With r²SCAN with HSE06 band edges, we obtain for Mo replacing C in 3C-CSi (space group F-43m, no. 216) a maximum stable charge state of 2 e and a lowest charge state that is stable of 0.00 e.
Calculations on wurtzite-structure GaN with 8.33% of its cation sites occupied by B ((0001) layer biaxially strained by -1%, one Ga44B4N48 quasirandom cell, no configurational averaging) with r²SCAN (remark: not checked against measurements) yield a thickness-extensional coupling factor squared, k_t² of 0.3 %.
Calculations on gaseous RhMe(CO)2 (name: dicarbonyl(methyl)rhodium) with ωB97M-V without VV10//ωB97X-D3(BJ) yield a μ of 1.86 D.
Calculations on NH2 on Si-terminated MnP-type RhSi(011), axes b < a < c with rev-vdW-DF2 yield an adsorbate net charge from Bader charge analysis of -0.72 e, an adsorption-induced work function shift Δφ for a surface area of 1.58 nm² per adsorbate of -0.21 eV and a highest harmonic vibrational frequency of the adsorbate of 3552 cm-1.
With harmonic transition-state theory on optB88-vdW//rev-vdW-DF2, we obtain for the reaction CHC* → CH* + C* on Mo(110) precovered with 6.2 O per nm² (1.12 nm² cell) (remark: the same calculation in rev-vdW-DF2 missed its lab check on clean surfaces' barriers; the layer rearranges into a higher form than its reference, and a lower one may exist) a log10 of the reverse rate coefficient in s⁻¹ per surface site at 300 °C, for unit coverages of the reacting species of -1.2.
With PBE0-D3(BJ)//ωB97X-D3(BJ), we obtain for the gas-phase dissociation SeH(OiPr) → SeH + OiPr (remark: not checked against measurements) a bond dissociation energy (BDE) at 0 K of 2.10 eV.
With transition-state theory on rev-vdW-DF2//r²SCAN+rVV10, we obtain for the reaction OH* + nPrCOOH → C4H7O2* + H2O (nPrCOOH = butanoic acid) on amorphous Al2O3 with 7.2 OH per nm² (1.11 nm² cell, gas at 10 Pa) (remark: this method missed its lab check on sticking probabilities; one patch of a glass that a learned potential made; the slab has a lower form; with estimated vibrations) an activation energy of the reaction from the adsorbed state, from the local Arrhenius slope at 250 °C of 0.53 eV, a log10 of the first-order rate constant for reaction of the adsorbed species, in s⁻¹, at 250 °C of 7.7, a log10 of the backward rate constant (s⁻¹) at 250 °C of 11.6 and a log10 of the fraction of impinging molecules that react at 250 °C of 0.0.
Calculations on an unsupported (0001) nanosheet of 3 cation layers taken from the wurtzite polymorph of AlN (P6_3mc) (2×2 cell, with 1 × (N³⁻ added on the positive face and N³⁻ taken off on the negative face) per 33 Å² cell) with r²SCAN+rVV10 (remark: not checked against measurements) yield a surface stress along the 6.20 Å cell edge (tensile positive) of -0.72 N/m, a surface stress perpendicular to the 6.20 Å cell edge (tensile positive) of -0.72 N/m and an absolute shear surface stress along the 6.20 Å lattice vector of 0.00 N/m.
Calculations on an O atom (neighbours Zn at 2.01 Å (which has 4 O), Zn at 2.03 Å (4 O), In at 2.14 Å (5 O), In at 2.31 Å (4 O); 2.43 Å from the defect) at an O vacancy (charge 0; the missing O was bonded to 3 In and 1 Ga; nearest metals Ga at 1.6 Å, In at 1.9 Å, In at 2.4 Å, In at 2.4 Å and Ga at 3.5 Å) in amorphous multicomponent oxide with In, Ga and Zn cations in a mole ratio of 2:1:2 with r²SCAN with a full core hole (remark: such values missed their lab check; a learned potential made the glass) yield an O K-edge XANES onset shift (same atom, with defect minus without) of -0.03 eV and an O K-edge absorption centroid shift relative to the same atom without the defect of -0.21 eV.
With PBE0-D3(BJ)//ωB97X-D3(BJ), we obtain for the gas-phase EI fragmentation of SnH2(NH3) giving [SnH2]⁺ (a loose complex of fragments) + NH3 + 2e⁻ (remark: not checked against measurements) a thermochemical threshold E_th(0 K) of 8.60 eV.
With LAK on r²SCAN geometries, we obtain for the 24 In atoms in amorphous multicomponent oxide with In, Ga and Zn cations in a mole ratio of 2:1:3 (pristine structure from quench run 2) (remark: such values missed their lab check, which had only other elements; a learned potential made the glass) an average magnitude of the ¹¹⁵In quadrupole coupling constant C_Q over all In atoms of 224 MHz, an average absolute ¹¹⁵In NQCC (C_Q) across the 15 sites bonded to 5 O atoms of 229 MHz and an average absolute ¹¹⁵In NQCC (C_Q) across the 8 sites bonded to 6 O atoms of 215 MHz.
With r²SCAN, we obtain for a Zn atom (bonded to 5 O at 1.97 to 2.24 Å) in amorphous gallium zinc oxide with an atomic Ga:Zn ratio of 1:1 (pristine structure from quench run 2) (remark: such values missed their lab check; a learned potential made the glass) a ⁶⁷Zn quadrupolar coupling constant C_Q of 23.3 MHz and an asymmetry η_Q of the quadrupole coupling tensor of 0.24.
With r²SCAN+rVV10, we obtain for wurtzite AlN with Ca on 4.17% of the cation sites and Zr on 4.17% of the cation sites (stress-free, one quasi-random Al44Ca2Zr2N48 cell) an effective number of nearest neighbors of N of 3.9 and a mean N bond length of 1.903 Å.
Calculations on Al3Ni2 (11-21) (space group P-3m1, no. 164) (outer planes as cut: Ni/Al/Ni/Al at depths of 0.0/0.3/0.5/0.9 Å, axes: 4.0 × 4.0 × 4.9 Å) with rev-vdW-DF2 (remark: not checked against measurements) yield a work function φ of 4.6 eV.
Calculations on TiO2 (anatase, 12 f.u.) with 1 of the Ti sites occupied by Pb and 1 of the O sites vacant (lowest-energy config. found, stress σ = 0) with GGA-PBEsol (remark: the same calculation in r2SCAN+rVV10 missed its lab check; the rutile cell is partly reconstructed; the rutile cell can't hold a distortion that may lower it; the anatase cell is partly reconstructed; these methods wrongly put other TiO2 phases below rutile) yield an energy difference ΔE relative to the rutile structure of -98.5 meV per formula unit.
Calculations on the reaction N-H* + Ru(EtCp)2 → N-Ru(EtCp)* + EtCpH (Ru(EtCp)2 = bis(ethylcyclopentadienyl)ruthenium) at a full inhibitor layer of benzotriazole (bound by benzotriazole + NH2* → C6H4N3* + NH3; 3.4 per nm²), less one molecule per cell, on NH2/NH-terminated amorphous Si3N4 (4.3 NH2/nm², 4.3 NH/nm²) (A = 1.16 nm² per cell) with ωB97M-V//r²SCAN+rVV10 (remark: not checked against measurements; its edge-sharing tetrahedra may be unusually reactive; one patch of a glass that a learned potential made; the slab has a lower form) yield an E_TS relative to the separated reactants of 2.04 eV, an activation energy E_a referenced to the adsorbed state of 3.38 eV, a change in transition-state energy on inhibition, inhibited minus uninhibited, most favourable site on each surface of 0.05 eV, a reaction energy from the separated reactants to the adsorbed products of 1.00 eV and a reaction energy from the separated reactants to the separated products of 1.85 eV.
Calculations on a Zn atom (bonded to 4 O; to 5 O without the defect; 3.00 Å from the defect) at an O vacancy holding two H (charge 0; as two H on metals; the missing O was bonded to 1 Ga and 3 Zn; nearest metals Zn at 1.6 Å, Ga at 1.9 Å, Zn at 1.9 Å, Zn at 3.0 Å and Zn at 3.2 Å) in amorphous gallium zinc oxide with an atomic Ga:Zn ratio of 1:2 with LAK on r²SCAN geometries (remark: such values missed their lab check; a learned potential made the glass; the sign means little, as η is near 1) yield a ⁶⁷Zn quadrupolar coupling constant C_Q of -23.2 MHz.
Calculations on Y-doped polar orthorhombic ZrO2 (Pca2₁) with Y on 6.25% of cation sites and charge-compensating vacancies on 1.56% of O sites (biaxially strained (-3%) (111) film, one Zr30Y2O63 special quasi-random supercell, monodomain state, direction 1 the long axis and direction 3 the polar axis, with P measured from fluorite) with r²SCAN+rVV10 (remark: not checked against measurements) yield a C44 of 79 GPa, a C55 of 78 GPa and a C66 of 116 GPa.
With r²SCAN, we obtain for one H atom replacing O in a W(110)/m-HfO2(010)/W(110) heterostructure enriched in O by 5.6 atoms/nm² (d = 1.8 Å from the electrode's outermost plane, interface 1, 2 Hf + 2 W coordination, 9.4×10¹³ cm^-2) (remark: one site in one model; includes a wider rearrangement of the stack; not checked against measurements) an E^f at E_F of the metal electrode, vs. H2 and O2 molecules of 4.11 eV.
With PBEsol ΔSCF on r²SCAN+rVV10 geometries, we obtain for a C atom (bonded to H and 2 C, and to Ti of the surface) of intact adsorbed pyridine on pristine C54 TiSi2(001) (at a coverage of 0.64/nm²) (remark: not checked against measurements; the thin slab distorts; the surface is metastable, as it has a lower form) a core-level C 1s binding-energy shift (relative to C bonded to H and 2 C in gaseous pyridine, 1.39 and 1.39 Å from its heavy neighbours, after adding the adsorbate-free surface's work function) of -2.89 eV.
Calculations on an O atom (of a hydroxyl; neighbours Zn at 2.00 Å (which has 4 O), Zn at 2.04 Å (4 O), In at 2.39 Å (6 O); H at 0.967 Å; 0.97 Å from the defect) at an O vacancy holding two H (charge +2; as one H on metal and a hydroxyl; the missing O was bonded to 2 In and 2 Zn; nearest metals In at 2.0 Å, Zn at 2.5 Å, In at 2.8 Å, Zn at 3.1 Å and Zn at 3.5 Å) in amorphous multicomponent oxide with In, Ga and Zn cations in a mole ratio of 1:1:2 with r²SCAN ΔSCF (remark: a learned potential made the glass; without the cell's charged background, about 0.2 eV higher per unit of positive charge) yield an oxygen 1s core-level binding energy minus its mean value in the film without defects of 1.98 eV.
With r²SCAN+rVV10, we obtain for Sr-doped polar orthorhombic ZrO2 (Pca2₁) with Sr on 3.12% of cation sites and charge-compensating vacancies on 1.56% of O sites (film orientation (111), 0% biaxial strain, single quasi-random Zr31SrO63 supercell, lowest unconstrained path located for switching 32 formula units) a volume per cation at the transition state of 34.10 Å³ and a theoretical energy gap (at the transition state) of 4.3 eV.
Calculations on Cu_3/β-Mo2N(001) (bare surface) (unreacted with the surface) with RPBE (remark: the same calculation in r2SCAN+rVV10 missed its lab check; a much lower form may have been missed) yield an energy of the heaped or upright form less the flat-lying form of 1.85 eV.
With harmonic transition-state theory on r²SCAN+rVV10//rev-vdW-DF2, we obtain for the reaction Nb(CH3O)5* + H* → Nb(CH3O)4* + CH3OH* on Si-terminated NbSi2(10-12) (remark: the same calculation in rev-vdW-DF2 missed its lab check on barriers; the barrier may be far too high, as the path may not begin at the reactant's lowest pose) a log10(k_f/s⁻¹) at 200 °C, per site at unit coverages of -2.1, a log10(k_f/s⁻¹) at 300 °C, per site at unit coverages of 0.7, a log10(k_f/s⁻¹) at 400 °C, per site at unit coverages of 2.7 and a log10 of the reverse rate coefficient in s⁻¹ per surface site at 300 °C, for unit coverages of the reacting species of 8.3.